1. ordered W0.5Mo0.5Se1.75Te0.25 (Pm): MACE-MPA-0+D3(BJ) (machine-learned potential) wavenumber of the lowest-lying optical phonon at the Brillouin zone centre (negative if imaginary) 59.18 cm-1
2. indium(III) phosphide, (110) surface, 6.3 Å thin film: GGA-PBE EA 4.5 eV [measured: electron affinity = 4.38 eV (single crystal, (110) face, photoelectric threshold minus gap)]